Computed values

At the r2SCAN on HSE06 geometries level, silicon-site technetium in alpha-quartz silicon(IV) oxide (charge +2, spin 1/2, about C2 symmetry, nucleus: Tc with 4 O at 1.74 to 1.75 Å, part of the defect and with the most spin) shows a net spin within the atom's Voronoi cell of 0.652 electrons.